Crystal, Symmetry, Case, Method, Result
Hg-1223 (HgBa₂Ca₂Cu₃O₈), -, -0.5% biaxial strain in the (001) plane, DFT-PBE, strain perpendicular to the (001) plane 0.248 %
orthorhombic Ru₃Ir, Imm2, "+1.6% biaxial strain in the (100) plane, other dimensions held", r2SCAN+rVV10, electronic DOS in a window of about ±0.2 eV centered on the Fermi energy 0.804 states/eV per atom; average vF 5.997 10⁵ m/s